We ran PBEsol on Ni₄Mn₃Co in P4/mmm, No. 123 (+1.6% uniaxial strain along [110]) (remark: not the ground state) and found that its near-Fermi-level density of states (DOS, window half-width ≈ 0.2 eV) is 1.327 states/eV per atom, its spin polarisation in the vicinity of the Fermi level is 11.90 %, its maximum atom-resolved spin moment is 1.781 μB, its energy difference ΔE with respect to the unstrained lattice is 1.535 meV/atom and its uniaxial stress σ (positive in tension) is 2.893 GPa. We ran LDA on Heusler InCu₂Sc in Fm3̄m, No. 225 (-1% biaxial strain in the (001) plane) and found that its near-Fermi-level density of states (DOS, window half-width ≈ 0.2 eV) is 0.349 states/eV per atom, its avg. Fermi velocity v_F is 5.946 10⁵ m/s, its energy difference ΔE with respect to the unstrained lattice is 1.424 meV/atom and its avg. in-plane stress (+ = tension) is -1.373 GPa. We ran r2SCAN on CuSnGe in F4̄3m, No. 216 (remark: doubtful) and found that its near-Fermi-level density of states (DOS, window half-width ≈ 0.2 eV) is 0.486 states/eV per atom and its avg. Fermi velocity v_F is 10.15 10⁵ m/s. When Mg₃Ca in P6₃/mmc, No. 194 is calculated with LDA, the near-Fermi-level density of states (DOS, window half-width ≈ 0.2 eV) is 0.574 states/eV per atom. We ran r2SCAN on YLa₃O in Pm3̄m, No. 221 (on the lattice of La3InO) (remark: doubtful) and found that its near-Fermi-level density of states (DOS, window half-width ≈ 0.2 eV) is 0.751 states/eV per atom. We ran LAK on CuNb₂CS₂ in P3m1, No. 156 (at 5 GPa) and found that its near-Fermi-level density of states (DOS, window half-width ≈ 0.2 eV) is 0.233 states/eV per atom. We ran r2SCAN+SOC on SnMoW₆ in Pm3̄, No. 200 (on the lattice of Nb6MoSn) (remark: doubtful) and found that its near-Fermi-level density of states (DOS, window half-width ≈ 0.2 eV) is 0.551 states/eV per atom. When Hf₂ZrCN₂ in Imm2, No. 44 is calculated with LDA, the near-Fermi-level density of states (DOS, window half-width ≈ 0.2 eV) is 0.269 states/eV per atom. When Zr3PtGa5 in P-62m is calculated with PBEsol, the near-Fermi-level density of states (DOS, window half-width ≈ 0.2 eV) is 0.546 states/eV per atom, the Voigt–Reuss–Hill shear modulus is 66.39 GPa, the polycrystalline Young's modulus (Hill) is 171.8 GPa, the stiffness matrix element C11 is 206.5 GPa, the stiffness matrix element C12 is 95.61 GPa and the stiffness matrix element C13 is 107.5 GPa. When ZnIrTi₄ in P4/mmm, No. 123 is calculated with PBEsol+SOC, the near-Fermi-level density of states (DOS, window half-width ≈ 0.2 eV) is 0.678 states/eV per atom. When Ga₂CuRu in P4/mmm, No. 123 is calculated with PBEsol, the near-Fermi-level density of states (DOS, window half-width ≈ 0.2 eV) is 0.482 states/eV per atom, the avg. Fermi velocity v_F is 5.451 10⁵ m/s, the stiffness matrix element C11 is 270.6 GPa, the stiffness matrix element C12 is 99.65 GPa, the stiffness matrix element C13 is 152.9 GPa and the stiffness matrix element C33 is 237.2 GPa. When ZnPtBa in P6₃/mmc, No. 194 is calculated with HSE12 (remark: doubtful), the near-Fermi-level density of states (DOS, window half-width ≈ 0.2 eV) is 0.326 states/eV per atom. We ran LDA on Al₄IrSrSi₂ in P4/mmm, No. 123 and found that its near-Fermi-level density of states (DOS, window half-width ≈ 0.2 eV) is 0.227 states/eV per atom. When ordered GaP₀.₂Sb₀.₈ in R3m, No. 160 (on the lattice of In5PSb4) is calculated with HSE06, the near-Fermi-level density of states (DOS, window half-width ≈ 0.2 eV) is 0.042 states/eV per atom. We ran PBEsol on ZnAuNb in Cmcm, No. 63 and found that its near-Fermi-level density of states (DOS, window half-width ≈ 0.2 eV) is 0.773 states/eV per atom. We ran PBEsol on TiZrHfTe₆ in P3m1, No. 156 and found that its near-Fermi-level density of states (DOS, window half-width ≈ 0.2 eV) is 0.405 states/eV per atom. When RhAsO₄ in Cmmm, No. 65 is calculated with LDA, the near-Fermi-level density of states (DOS, window half-width ≈ 0.2 eV) is 0.186 states/eV per atom. We ran HSE06 on AlZn₂La₃ in P4/mmm, No. 123 and found that its near-Fermi-level density of states (DOS, window half-width ≈ 0.2 eV) is 0.882 states/eV per atom. When La₃O₂S in P3̄m1, No. 164 (on the lattice of La3N2S) is calculated with WC, the near-Fermi-level density of states (DOS, window half-width ≈ 0.2 eV) is 0.479 states/eV per atom. We ran LDA on In₄PdNi in P4/mmm, No. 123 and found that its near-Fermi-level density of states (DOS, window half-width ≈ 0.2 eV) is 0.433 states/eV per atom. When Al₃Cu₂PtZr₃ in P6̄2m, No. 189 is calculated with HSE12s+SOC, the near-Fermi-level density of states (DOS, window half-width ≈ 0.2 eV) is 0.398 states/eV per atom. When CuGeSbTe in R3m, No. 160 (+1.2% shear strain between [0001] and [11-20]) is calculated with r2SCAN+SOC, the near-Fermi-level density of states (DOS, window half-width ≈ 0.2 eV) is 0.175 states/eV per atom and the avg. Fermi velocity v_F is 4.760 10⁵ m/s. When TiPS in P4/nmm, No. 129 is calculated with r2SCAN, the near-Fermi-level density of states (DOS, window half-width ≈ 0.2 eV) is 0.463 states/eV per atom, the direction-averaged ω_p is 4.247 eV, the ħω_p,ab is 5.020 eV, the c-axis unscreened plasma energy is 1.928 eV, the mean ρ_0 × λ over crystal directions is 13.66 10⁻¹⁶ Ω m² and the in-plane ρλ product is 10.18 10⁻¹⁶ Ω m². When CuAuLu₂Ge₂ in P3m1, No. 156 (on the lattice of Y2AuCuGe2) is calculated with HSE06, the near-Fermi-level density of states (DOS, window half-width ≈ 0.2 eV) is 0.120 states/eV per atom.